[r2SCAN+rVV10] clean InP(111)A-2×2, reaction PH2C(CH3)3(g) → PHC(CH3)3* + H* (dissociative adsorption; PHC(CH3)3 goes to the In atom and H to the P atom) at two bonded surface atoms (bare In and bare P), 1.80 nm² cell: P-In distance at the transition state (a bond that the reaction forms) = 2.60 Å, H-P distance at the transition state (a bond that the reaction forms) = 1.66 Å, P-H distance at the transition state (a bond that the reaction breaks) = 1.80 Å, lower bound on the transition state's imaginary frequency = 705 cm-1